| formula | space group | case | functional | remark | result |
|---|---|---|---|---|---|
| low quartz (silica) | - | C_i defect, total magnetic moment 1 μB for q = -1 and 0 μB for q = -2 | r2SCAN meta-GGA | such energies were too low in their lab check | vertical absorption energy for exciting an electron from the defect at charge -2 to the conduction band 1.93 eV; Eem for hole capture at q = -2 (vertical, if radiative) 4.68 eV |
| monoclinic hafnium oxide | P21/c | Ag_Hf defect, spin magnetic moments of 1 and 0 μB in charge states +2 and +1, respectively, metastable in charge state +1 | HISS | the host also self-traps holes; such values missed their lab check | vertical photoionisation energy for hole release from charge state +2 2.06 eV |
| 4H-SiC | P63mc | P on C's site next to a vacancy of Si, on the hexagonal site of Si and the quasi-cubic site of C, net spin 1 μB at charge 0 and 0 μB at charge -1 | HSE06 hybrid DFT | the same atoms are lower as another defect; the spin is unsure; it has rearranged away from the named sites; one charge would lose its carrier to a band; such energies were too low in their lab check | vertical absorption energy for exciting an electron from the defect at charge -1 to the conduction band 1.90 eV; Eem for hole capture at q = -1 (vertical, if radiative) 1.24 eV |
| AlN (aluminum nitride) | - | H_i defect, spin magnetic moments of 0 and 1 μB in charge states +1 and 0, respectively, metastable in charge state 0 | r2SCAN meta-GGA | one charge is never the lowest (negative U); such energies were too low in their lab check | vertical absorption energy for exciting an electron from the defect at charge 0 to the conduction band 2.36 eV; Eem for hole capture at q = 0 (vertical, if radiative) 2.55 eV |
| monoclinic InGaZnO4 (IGZO) | P2/m | Si_Ga-Vac_O complex, cation-ordered model, O sublattice site surrounded by 2 Ga + 2 Zn at 1.99 Å on average, spin moment 1 μB at charge +2 and 0 μB at charge +1, higher-energy local minimum at charge +2 | r2SCAN meta-GGA | one charge is never the lowest (negative U); the pair isn't bound at some charges; such energies were too low in their lab check | vertical photoionisation energy for hole release from charge state +2 1.76 eV |
| alpha-alumina | - | C_i defect, spin magnetic moments of 0 and 1 μB in charge states +2 and +1, respectively, metastable in charge state +2 | DD-r2SCAN | the same atoms are lower as another defect; one charge is never the lowest (negative U); such values missed their lab check | vertical absorption energy for exciting an electron from the defect at charge +1 to the conduction band 7.16 eV; Eem for hole capture at q = +1 (vertical, if radiative) 2.99 eV |
| wurtzite GaN | P63mc | Si on Ga's site next to a vacancy of N, net spin 1 μB at charge +1 and 0 μB at charge 0 | HSE06 hybrid DFT | the pair isn't bound at some charges; such energies were too low in their lab check | vertical absorption energy for exciting an electron from the defect at charge 0 to the conduction band 1.35 eV; Eem for hole capture at q = 0 (vertical, if radiative) 1.86 eV |
| Si (silicon) | - | B_i defect, total magnetic moment 0 μB for q = +1 and 1 μB for q = 0 | HSE06 hybrid DFT | one charge is never the lowest (negative U); such energies were too low in their lab check | vertical absorption energy for exciting an electron from the defect at charge 0 to the conduction band 0.87 eV; Eem for hole capture at q = 0 (vertical, if radiative) 0.26 eV |